Hf2ZrGeO8 (C222) / GW (G0W0 from PBEsol) / theoretical lowest direct band-gap energy E_dir: 5.736 eV
Ba4Cd2Sb3P (Cm) / mTASK / theoretical lowest direct band-gap energy E_dir: 1.687 eV
SrCaAuAs (F-43m), cell parameters taken from SrCaAuSb / vdW-DF-C09 / theoretical lowest direct band-gap energy E_dir: 0.429 eV
Ba3MoO6 (C2/m), (001)-plane biaxial strain: +1.5%, cell clamped out of plane / hybrid DFT (HSE06) / theoretical lowest direct band-gap energy E_dir: 3.707 eV / total energy per atom referenced to zero strain: 4.714 meV atom⁻¹ / mean in-plane stress σ_∥ (positive = tensile): 2.920 GPa
Na3Hg2In3Te8 (P-4) / evGW0@r2SCAN / theoretical lowest direct band-gap energy E_dir: 1.473 eV
K2CuIrH6 (P-3m1) / TPSS / theoretical lowest direct band-gap energy E_dir: 1.969 eV
Mg2PbSnTe4 (P2/m) / hybrid DFT (HSE06) / theoretical lowest direct band-gap energy E_dir: 0.298 eV
CsKIn2O2 (Cm) / TASK / theoretical lowest direct band-gap energy E_dir: 2.644 eV
half-Heusler ZrNiGe, (001)-plane biaxial strain: +3%, cell clamped out of plane / DFT (r2SCAN) / theoretical lowest direct band-gap energy E_dir: 1.192 eV
AuInS2 (R-3m), [0001] axis strained by +2%, remaining dimensions unchanged / hybrid DFT (HSE06) / theoretical lowest direct band-gap energy E_dir: 1.798 eV
MgHg7SSe7 (P3m1), cell parameters taken from MgCd7SSe7 / hybrid DFT (HSE06) / theoretical lowest direct band-gap energy E_dir: 0.164 eV
In3PSb2 (P3m1) / HISS+SOC (remark: doubtful: the gap is so narrow that the bands may be crossed or inverted) / theoretical lowest direct band-gap energy E_dir: 0.040 eV
Pb4SnSSe4 (R3m) / hybrid DFT (HSE06) / theoretical lowest direct band-gap energy E_dir: 0.541 eV
Mg2Zn2S3Se (R3m) / hybrid DFT (HSE06) / theoretical lowest direct band-gap energy E_dir: 2.897 eV
K2NaLiSSe (Pmm2), (100)-plane biaxial strain: +1%, cell clamped out of plane / hybrid DFT (HSE06) / theoretical lowest direct band-gap energy E_dir: 3.437 eV
Ba2CdO3 (Immm) / PBEsol+U / theoretical lowest direct band-gap energy E_dir: 0.727 eV
CaC2 (P42/mnm) / rev-vdW-DF2 / theoretical lowest direct band-gap energy E_dir: 2.376 eV
YSi2TaO8 (I-4m2) / B1WC / theoretical lowest direct band-gap energy E_dir: 5.056 eV
RbBaSb (P4/nmm) / DFT (PBEsol) / theoretical lowest direct band-gap energy E_dir: 0.980 eV
RbLuTe2 (R-3m) / hybrid DFT (HSE06) / theoretical lowest direct band-gap energy E_dir: 2.963 eV
Si3Ge2Sn (I-4m2), pressure: 3 GPa / DFT (r2SCAN) / theoretical lowest direct band-gap energy E_dir: 0.356 eV
In4P3Sb (Pmm2) / r2SCAN+SOC / theoretical lowest direct band-gap energy E_dir: 0.254 eV
Ba2Ta2O7 (Imma), cell parameters taken from Ba2Bi2O7 / hybrid DFT (HSE06) / theoretical lowest direct band-gap energy E_dir: 4.601 eV
Rb2GeF4Br2 (I4/mmm), +2.25% biaxial strain in the (100) plane / B3PW91 / theoretical lowest direct band-gap energy E_dir: 5.782 eV